Q: What does PET-OMat-S (machine-learned potential) give for MnFe<sub>2</sub>PtNi<sub>8</sub> in Pmm2 (remark: without LO-TO splitting)?
A: The maximum zone-center phonon frequency (no LO-TO splitting) is 273 cm-1.

Task: estimate the DFT-r2SCAN result for YScGaN<sub>3</sub> in P3m1 (lattice fixed to that of YScInN<sub>3</sub>).
Answer: electron band mass 0.43 m0